How well do first-principles methods describe Nd6Si4S17 (P-1)?

### Density
| source | value | notes |
|---|---|---|
| DFT-r2SCAN | 4 g/cm³ | calculated |
| expt. | 4.104 g/cm³ | triclinic, calculated from X-ray cell |